DFT results

7.6×10²⁰ cm⁻³ B-doped SiC (polytype 3C, F-43m, Si-site dopant fraction 1.56%), periodic dopants in the neutral charge state, lattice vectors of the r2SCAN-relaxed undoped host, spin-orbit effects omitted / TASK on r2SCAN geometries (remark: not checked against measurements) / doped-to-undoped band velocity ratio at the Fermi surface, corrected for supercell band folding 0.97 / unfolded-band spectral weight at kF 92 % / B character of the band at the Fermi surface 1.3 % / wavefunction weight of the undoped band on the replaced atom at kF 0.4 %
Sb-doped ZnTe (F-43m, 5.6×10²⁰ cm⁻³, 3.12% of Te sites substituted), periodic dopant array, charge state q = 0, cell fixed to the undoped r2SCAN+rVV10 lattice, no SOC / TASK on r2SCAN geometries (remark: not checked against measurements) / doped-to-undoped band velocity ratio at the Fermi surface, corrected for supercell band folding 0.98 / unfolded-band spectral weight at kF 73 % / Sb character of the band at the Fermi surface 16 % / wavefunction weight of the undoped band on the replaced atom at kF 2.6 %
P-4m2 InAlP₂ doped with 1.4×10^21 cm^-3 O on P sites (6.25% substitution), chemically ordered alloy, periodic neutral impurities, r2SCAN lattice of the undoped host, spin-orbit coupling neglected / HSE06 on r2SCAN geometries (remark: not checked against measurements) / relative conduction band velocity at EF assuming one electron per dopant (doped over undoped, with the dopant-array band-folding correction) 0.78 / spectral weight of the unfolded conduction band at the hypothetical EF for n = N_dopant 64 % / relative O weight in conduction-band states at the one-electron-per-dopant filling level 2.1 % / fraction of the conduction band on the replaced host atom prior to doping, at the filling level for one electron per dopant 2.2 %
O-site-doped InGaZnO₄ (R3m, Se/(Se + O) = 1.56 at.%, N_Se = 7.7×10²⁰ cm⁻³), layered crystal, Ga and Zn never sharing a layer, neutral dopant supercell, 3m site bonded to 1 Ga and 3 Zn, cell not relaxed after doping (undoped r2SCAN lattice), no spin-orbit / TASK on r2SCAN geometries (remark: not checked against measurements; another form is close in energy, and other methods may prefer it) / relative conduction band velocity at EF assuming one electron per dopant (doped over undoped, with the dopant-array band-folding correction) 1.03 / spectral weight of the unfolded conduction band at the hypothetical EF for n = N_dopant 97 % / relative Se weight in conduction-band states at the one-electron-per-dopant filling level 1.1 % / fraction of the conduction band on the replaced host atom prior to doping, at the filling level for one electron per dopant 0.7 %
crystalline GaP (F-43m) containing 6.25 Zn_Ga impurities per hundred Ga sites (1.5×10²¹ cm⁻³), periodic dopants in the neutral charge state, lattice vectors of the r2SCAN-relaxed undoped host, spin-orbit effects omitted / r2SCAN meta-GGA (remark: not checked against measurements) / doped-to-undoped band velocity ratio at the Fermi surface, corrected for supercell band folding 0.99 / unfolded-band spectral weight at kF 86 % / Zn character of the band at the Fermi surface 4.8 % / wavefunction weight of the undoped band on the replaced atom at kF 1.8 %
In-site-doped InGaZnO₄ (R3m, La/(La + In) = 6.25 at.%, N_La = 7.7×10²⁰ cm⁻³), crystal with separate Ga and Zn layers, neutral dopants in a periodic supercell, undoped r2SCAN lattice parameters, without SOC / r2SCAN meta-GGA (remark: not checked against measurements) / relative conduction band velocity at EF assuming one electron per dopant (doped over undoped, with the dopant-array band-folding correction) 1.01 / spectral weight of the unfolded conduction band at the hypothetical EF for n = N_dopant 96 % / relative La weight in conduction-band states at the one-electron-per-dopant filling level 0.2 % / fraction of the conduction band on the replaced host atom prior to doping, at the filling level for one electron per dopant 1.8 %
2H-WSe2 (P63/mmc) with P on 1% of the Se sites (3.2×10²⁰ cm⁻³), bulk layered crystal, periodic array of neutral dopants, at the undoped r2SCAN+rVV10 lattice, no spin-orbit coupling / r2SCAN on r2SCAN+rVV10 geometries (remark: not checked against measurements; the mass is rough, as the band is strongly mixed) / doped-to-undoped band velocity ratio at the Fermi surface, corrected for supercell band folding 0.89
P63mc 4H-SiC with 1.56% substitution of C by Cd (7.6×10²⁰ cm⁻³), periodic neutral impurity centers of 3m symmetry, hexagonal site with a first shell of 4 Si, pristine r2SCAN lattice vectors, non-SOC calculation / TASK on r2SCAN geometries (remark: not checked against measurements) / normalised unfolded VB group velocity vs. the undoped VB, at the one-hole-per-dopant Fermi level 0.92 / surviving spectral weight of the unfolded band (VB, at the energy for 1 hole/dopant) 85 % / share of the band on Cd in the valence band at the level that one hole per dopant would reach 0.3 % / fraction of undoped valence-band states on the atom that the dopant replaces, at EF for one hole per dopant 1.2 %
Sb-substituted cubic SrTiO₃ (Pm-3m) ([Sb] = 1.0×10²¹ cm⁻³, 6.25% of Ti sites), periodic dopants in the neutral charge state, lattice vectors of the r2SCAN-relaxed undoped host, spin-orbit effects omitted / LAK on r2SCAN geometries (remark: not checked against measurements; forms that distort the whole host were lower) / doped-to-undoped band velocity ratio at the Fermi surface, corrected for supercell band folding 0.95 / unfolded-band spectral weight at kF 88 % / Sb character of the band at the Fermi surface 0.2 % / wavefunction weight of the undoped band on the replaced atom at kF 6.1 %
P-4m2 InAlP₂ doped with 1.4×10^21 cm^-3 C on P sites (6.25% substitution), chemically ordered alloy, periodic neutral impurities, r2SCAN lattice of the undoped host, spin-orbit coupling neglected / r2SCAN meta-GGA (remark: not checked against measurements) / doped-to-undoped band velocity ratio at the Fermi surface, corrected for supercell band folding 0.96 / unfolded-band spectral weight at kF 98 % / C character of the band at the Fermi surface 4.6 % / wavefunction weight of the undoped band on the replaced atom at kF 4.8 %
AlN (P63mc) with B on 2.78% of the Al sites (1.3×10²¹ cm⁻³), periodic array of neutral dopants, at the undoped r2SCAN lattice, no spin-orbit coupling / r2SCAN meta-GGA (remark: not checked against measurements) / relative conduction band velocity at EF assuming one electron per dopant (doped over undoped, with the dopant-array band-folding correction) 0.90 / spectral weight of the unfolded conduction band at the hypothetical EF for n = N_dopant 82 % / relative B weight in conduction-band states at the one-electron-per-dopant filling level 5.2 % / fraction of the conduction band on the replaced host atom prior to doping, at the filling level for one electron per dopant 1.8 %
crystalline BAs (F-43m) containing 6.25 C_B impurities per hundred B sites (2.3×10²¹ cm⁻³), periodic dopants in the neutral charge state, lattice vectors of the r2SCAN-relaxed undoped host, spin-orbit effects omitted / r2SCAN meta-GGA (remark: not checked against measurements; the band is ill-defined at some k-points) / doped-to-undoped band velocity ratio at the Fermi surface, corrected for supercell band folding 0.91 / unfolded-band spectral weight at kF 73 % / C character of the band at the Fermi surface 11 % / wavefunction weight of the undoped band on the replaced atom at kF 2.8 %